BLYP predicts that Cu2CrGaO4 [P-3m1] (spins 120° spiral) has a net magnetic moment of 0.00 μB per atom. DFT (PBEsol) gives CuOF [C2/m, no. 12] (keeping the AgOF lattice) a net magnetic moment of 0.33 μB per atom. OFR2 gives Fe4IrCuGe2 [P-4m2] a net magnetic moment of 1.12 μB per atom. DFT (PBEsol) gives SnCo7FeTa3 [R3m, no. 160] (at p = 6 GPa) a net magnetic moment of 0.33 μB per atom. HSE06 hybrid DFT gives NiFe2Mn [P4/mmm, no. 123] (+1.6% equibiaxial strain in (001), other strain components zero) a net magnetic moment of 2.45 μB per atom. MS-B86bl predicts that Pt4NiCd [P4/mmm] (remark: doubtful) has a net magnetic moment of 0.28 μB per atom. r2SCAN meta-GGA predicts that NdAs2O4Cl [P4/mmm, no. 123] has a net magnetic moment of 0.37 μB per atom. DFT (PBEsol) predicts that Zn2Cu4MnMg [P4/mmm, no. 123] (+3% equibiaxial strain in (100), other strain components zero) has a net magnetic moment of 0.00 μB per atom. WC gives L12 InNi3 a net magnetic moment of 0.13 μB per atom. LAK predicts that MnBeS2 [I-42d, no. 122] (at p = 4.5 GPa) has a net magnetic moment of 0.00 μB per atom. TASK predicts that cesium hexafluororhenate(IV) [P-3m1, no. 164] has a net magnetic moment of 0.33 μB per atom. rev-vdW-DF2 predicts that Pt2Sn2VS10 [P-3m1, no. 164] has a net magnetic moment of 0.07 μB per atom. r2SCAN meta-GGA gives NiCoCaGe2 [I-4m2, no. 119] (biaxial ε∥ = -1%, (001) plane) a net magnetic moment of 0.21 μB per atom. MS1 predicts that plutonium [I4/mmm, no. 139] has a net magnetic moment of 0.00 μB per atom. mBJ gives Mg7MnO8 [P4/mmm] (+1% uniaxial strain along [110]) a net magnetic moment of 0.31 μB per atom. r2SCAN meta-GGA gives Pd4Pt3Fe4Mn [Pmmm, no. 47] (+4.5% shear deformation between [100] and [010]) (remark: not the ground state) a net magnetic moment of 1.61 μB per atom.